formula, space group, case, theory, result
In₈PAs₆Sb, Cm, "Pb atom occupying an In lattice site (site 8 of 8), site fraction 1/16", r2SCAN meta-GGA, a-axis lattice constant 29.47 Å; unit-cell edge length b 4.362 Å; unit cell dimension c 7.547 Å; average distance from the impurity site to the 4 nearest atoms 2.777 Å; volume change per atom 1.244 %
HfAsP, P4/nmm, -, r2SCAN meta-GGA, a-axis lattice constant 3.621 Å; unit cell dimension c 7.987 Å
Ga₃PSb₂, R3, "In atom occupying a Ga lattice site (site 3 of 4), site fraction 1/24", r2SCAN meta-GGA, a-axis lattice constant 7.225 Å; unit cell dimension c 20.69 Å; average distance from the impurity site to the 4 nearest atoms 2.692 Å; volume change per atom 1.023 %
GaFeCaO₄, Cmcm, -, r2SCAN meta-GGA, a-axis lattice constant 6.095 Å; unit-cell edge length b 9.262 Å; unit cell dimension c 6.406 Å
Mo₃W₂, -, "(110) slab, ~9 Å thick", DFT (PBEsol), a-axis lattice constant 4.438 Å; unit-cell edge length b 15.70 Å; average nearest-neighbor distance 2.651 Å; thickness t measured between outermost atomic centres 6.542 Å
Ge₂SiC, R3m, -, r2SCAN meta-GGA, a-axis lattice constant 3.581 Å; unit cell dimension c 17.74 Å
PtPd3Al3Si, R3, "Ag substituting for Pt, 1 in 4", r2SCAN meta-GGA, a-axis lattice constant 6.931 Å; unit cell dimension c 8.294 Å; average distance from the impurity site to the 13 nearest atoms 2.812 Å; volume change per atom 0.753 %
ZnNiIrSr, R3m, -, r2SCAN meta-GGA, a-axis lattice constant 4.232 Å; unit cell dimension c 15.65 Å
InGa5Al2P8, Pm, -, r2SCAN meta-GGA, a-axis lattice constant 6.759 Å; unit-cell edge length b 3.899 Å; unit cell dimension c 12.94 Å
MgBa₃O, Pm3̄m, "N atom occupying an O lattice site, site fraction 1/8", r2SCAN meta-GGA, a-axis lattice constant 5.601 Å; average distance from the impurity site to the 6 nearest atoms 2.751 Å; volume change per atom 0.615 %
CoRu₅, P3̄m1, "Ag atom occupying a Ru lattice site (site 5 of 5), Ag doping level: 2.5%", DFT (PBEsol), a-axis lattice constant 2.675 Å; unit cell dimension c 25.07 Å; average distance from the impurity site to the 12 nearest atoms 2.690 Å; volume change per atom 0.464 %
Ti₂GeO₆, C2/c, "Al atom occupying a Ge lattice site, site fraction 1/4", DFT (PBEsol), a-axis lattice constant 11.59 Å; unit-cell edge length b 12.32 Å; unit cell dimension c 5.913 Å; average distance from the impurity site to the 4 nearest atoms 1.754 Å; volume change per atom 0.822 %